DFT results

[revPBE] LaLuTaAsO8 (Cm): heat of formation = -2.61 eV/atom
[LAK] Ta2NbVO10 (Pm) (remark: doubtful: it includes the strain energy of another functional's geometry): heat of formation = -2.84 eV/atom
[MACE-MPA-0 (machine-learned potential)] tetragonal C3Hf2Ta (I4/mmm, No. 139): heat of formation = -0.93 eV/atom
[DFT (r2SCAN)] orthorhombic AgK2S4V (Fddd, No. 70): heat of formation = -1.13 eV/atom